Calculated properties

ScAg4(110) surface (space group I4/m), 13.8 Å thick
functional: r²SCAN
work function: 4.2 eV

NbRh3(311) surface (space group Pm-3m), 5.8 Å thick
functional: GGA-PBEsol
work function: 4.4 eV

ScHfZr2(001) surface (space group Pnma), 6.4 Å thick
functional: GGA-PBEsol
work function: 3.2 eV

Mg8Bi (space group I4/mmm), (100) surface, 19.4 Å film
functional: r²SCAN
work function: 3.5 eV

Li3OsO4(010) surface (space group C2/m), 7.2 Å thick
functional: N12
remark: not the ground state
work function: 4.6 eV

Sr2Cu3Al6 (space group P-62m), (10-10) surface, 6.7 Å film
functional: r2SCAN+D3(BJ)-ATM
work function: 3.2 eV

PtAgCu2(110) surface (space group P4/mmm), 3.9 Å thick
functional: EV93
remark: doubtful
work function: 4.3 eV

LaBi3, film, in (100) orientation,, ~9 Å slab cut parallel to {110} of the tetragonal parent structure, with Sb occupying the outermost Bi sites
functional: GGA-PBEsol
work function: 3.7 eV